Computed values

Compound	Symmetry	Case	Theory	Remark	Result
MgCdHg6S8	P-42m	neutral S on the Hg site (site 2 of 3), 32-atom supercell, elemental reference states	DFT-HSE06	-	formation energy 2.32 eV
Y4Ni3Bi8	P-4m2	neutral Ni self-interstitial, supercell of 30 atoms	DFT-r2SCAN	-	density of states within about 0.4 eV of the Fermi level 0.547 states/eV per atom
Bi3Sb3S4Te5	P1	two-dimensional (2D) nanosheet, 1-layer	DFT (LDA)	doubtful	electron affinity 4.60 eV
Nb4MoSSe9	R3m	substitutional Sb on the Se site (site 8 of 9), 3.7% Sb-doped	r2SCAN+D3(BJ)	doubtful	net spin moment of the cell 8.41 μB
Sr2FeNbO6	P21/c	-	HISS	not the ground state	largest spin moment on one atom 4.257 μB
CsVMo2O8	P-3m1	(10-10) slab, 14.7 Å thick film	v2-sregTM	-	largest spin moment on one atom 1.637 μB
BaCu2P2	P4/nmm	(100) slab, 8.5 Å thick film	PBEsol+D3(BJ)	-	work function 3.88 eV
ZrCoZn	P-62m	-	DFT-r2SCAN	-	elastic constant C11 183.3 GPa; elastic constant C12 132.6 GPa; elastic constant C13 137.3 GPa; elastic constant C33 159.0 GPa; elastic constant C44 73.85 GPa; Poisson's ratio (Hill average) 0.390
Ir5Al	Cmmm	substitutional Pt on the Ir site (site 1 of 3), 1-in-30 replacement	PET-OMat-S (machine-learned potential)	-	substitution energy -0.24 eV
K2Mo3As3	P-6m2	neutral Mo interstitial, 32-atom cell, from the pure elements	DFT-HSE06	doubtful: it includes the strain energy of another functional's geometry	formation energy 2.42 eV
Ni6SiGe	Fm-3m	-	DFT-r2SCAN	-	volume 10.7 Å³ per atom
TiPtPd	Pnma	substitutional Mg on the Ti site, 1-in-8 replacement	DFT-PBEsol	-	lattice constant a 4.986 Å; lattice constant b 4.387 Å; lattice constant c 8.195 Å; mean distance from the doped site to its 12 nearest neighbours 2.791 Å; change in volume per atom 0.516 %